Calculated properties

Experiment gives Si3N4 (hexagonal) a density of 3.2 g/cm³ (293 K). Experiment gives Si3N4 (α, P31c) a cohesive energy of 3993.2 kJ/mol. According to r2SCAN, Si3N4 in Imma has a crystallographic density D_x of 4.01 g/cm³, an energy above the convex hull of competing phases of 209 meV/atom and a cohesion energy of 5.81 eV atom⁻¹.
At the r2SCAN level, Ru₂CuSn in Fm-3m shows a crystallographic density D_x of 10.89 g/cm³, an energy above the convex hull of competing phases of 205 meV/atom, a cohesion energy of 4.80 eV atom⁻¹ and a density of states at the Fermi level of 1.00 per eV per atom.
At the r2SCAN level, Fe₂Al₂Si₃ in Fmm2 (remark: the magnetic order is undecided) shows a site magnetic moment (max.) of 0.94 μB, a magnetization of 0.00 T, an abs((N_↑ − N_↓)/(N_↑ + N_↓)) at E_F of 0.00 % and an energy by which FM order is favored over the best competing order of -211 meV per magnetic atom.
According to r2SCAN, LaSc₃Si₃ in R3c has a formation energy of -0.69 eV atom⁻¹.
At the r2SCAN+rVV10 level, Sr2Sb in I4/mmm shows a formation energy of -1.06 eV atom⁻¹.
At the r2SCAN level, face-centered cubic tantalum shows a net spin moment of 0.00 Bohr magnetons per atom.
Experimentally, VF2 (P42/mnm) has a density of 3.96 g/cm³ (293 K). At the r2SCAN+U level, VF2 in P42/mnm shows a crystallographic density D_x of 3.94 g/cm³.
According to r2SCAN, GeIr₂O₆ in P2₁/c has a volume of 10.2 Å3/atom.
According to r2SCAN, HfAl4GeSb in P4/nmm has a volume of 19.5 Å3/atom.
At the r2SCAN level, a NbMn₄P₅(10-10) slab in P-6m2 (remark: perhaps lowered by a distortion) shows a surface energy of 1.41 J m⁻².
At the r2SCAN+U level, chromium(II) orthosilicate in P4₂/mcm shows a net spin moment of 0.00 Bohr magnetons per atom.
At the r2SCAN level, Ga2IrO6 in P312 shows a crystallographic density D_x of 7.78 g/cm³ and a cohesion energy of 4.67 eV atom⁻¹.
At the r2SCAN+rVV10 level, InTaF₈ in P-3 shows a calculated band gap of 5.42 eV.
According to r2SCAN, gadolinium nickelate in Pnma has a volume of 10.7 Å3/atom.
According to r2SCAN+DMFT at 600 K with a fixed double counting, Ca₂Mg₇Tc(CN₂)₁₀ in P-3m1 (double counting: fixed, bands: r2scan, kelvin: 600) has a spectral weight on magnetic ions normalised to the total at the poorer edge of the DMFT energy gap, assigned 0 if there is no gap or a broad band sets it of 0.00 %.
According to r2SCAN, Ca₅GeP₂ in P2₁/c has a formation energy of -1.08 eV atom⁻¹.
According to r2SCAN, SrIr₅Ge₃ in P4/nmm has a crystallographic density D_x of 14.08 g/cm³, an energy above the convex hull of competing phases of 169 meV/atom, a cohesion energy of 5.76 eV atom⁻¹ and a density of states at the Fermi level of 0.61 per eV per atom.
At the r2SCAN+U level, Ni₂MoO₆ in P1 shows a crystallographic density D_x of 5.09 g/cm³, an energy above the convex hull of competing phases of 258 meV/atom and a density of states at the Fermi level of 0.05 per eV per atom.
At the HSE06 level, NiSc3O6 in R-3 shows a calculated minimum direct energy gap of 2.56 eV and a crystallographic density D_x of 4.29 g/cm³.
According to r2SCAN+U, with Gd³⁺ and U = 5 eV, Gd₃In₅O₁₂ in P-3m1 (U: 5, valence: 3) has a position of the highest occupied 4f level (r2SCAN+U) of -4.6 eV and a bottom of the unoccupied 4f states (r2SCAN+U) of 7.2 eV.
At the r2SCAN level, Hf₄Mn₃Co₂Ga₃ in C2/m shows a site magnetic moment (max.) of 3.03 μB, a magnetization of 0.22 T, an abs((N_↑ − N_↓)/(N_↑ + N_↓)) at E_F of 9 % and an energy by which FM order is favored over the best competing order of -52 meV per magnetic atom.
According to r2SCAN, Mn4NiRhAlGe in Pmm2 has a site magnetic moment (max.) of 3.68 μB, a magnetization of 0.01 T, an abs((N_↑ − N_↓)/(N_↑ + N_↓)) at E_F of 12 % and an energy by which FM order is favored over the best competing order of -178 meV per magnetic atom.
At the r2SCAN+U level, Fe8Ga3O16 in Cmc21 (remark: the magnetic order is undecided) shows a net spin moment of 0.00 Bohr magnetons per atom.
According to r2SCAN, the (010) surface of Hf2Ta2HgSi in F222 has a work function φ of 3.53 eV.
At the r2SCAN level, an YFe₄Si₂(121) slab in Pnnm shows a work function φ of 4.09 eV.
At the the learned potential PET-MAD, at its own relaxed structure and not DFT's level, Ga18Se5 in P-1 shows a volume V after geometry optimisation with a machine-learned force field of 22.48 Å3/atom, a MLIP formation energy (MLIP-relaxed structures) of -0.244 eV atom⁻¹ and a MLIP energy above competing phases (MLIP-relaxed structures) of 59 meV/atom.
As measured, CsBH4 (cubic, Fm-3m) has a density of 2.404 g/cm³. According to r2SCAN, cesium borohydride in F-43m has a crystallographic density D_x of 2.48 g/cm³, an energy above the convex hull of competing phases of -121 meV/atom and a cohesion energy of 3.16 eV atom⁻¹.
According to r2SCAN+rVV10, the (001) facet of polylithionite-1M (KLi₂AlSi₄O₁₀F₂) in C2 (different surface termination) (remark: may be polar) has a surface energy of 1.19 J m⁻².
According to HSE06 with spin-orbit coupling, AcBiOS₂ in P4/nmm has an E_g,dir − E_g (HSE06+SOC) of 0.00 eV and a spin–orbit lowering of the HSE06 gap E_g of 0.55 eV.
At the r2SCAN+rVV10 level, VSCl in I4₁md shows a crystallographic density D_x of 3.15 g/cm³, an energy above the convex hull of competing phases of 176 meV/atom and a cohesion energy of 4.38 eV atom⁻¹.
According to r2SCAN, a ZrNb₃Mn₆Fe₂(01-11) slab in P3m1 has a surface energy of 2.35 J m⁻².
At the r2SCAN level, Ba₂Ni₂O₅ in I4₁/amd shows a site magnetic moment (max.) of 0.53 μB, a magnetization of 0.00 T and an energy by which FM order is favored over the best competing order of -46 meV per magnetic atom.